Calculated properties

| formula | symmetry | method | ε$_2$ at 3 eV excluding the intraband (Drude) term | ε$_2$ at 5 eV excluding the intraband (Drude) term |
|---|---|---|---|---|
| Ti$_8$PtCu$_3$ intermetallic | P4/mmm, No. 123 | r2SCAN | 12 | 7.5 |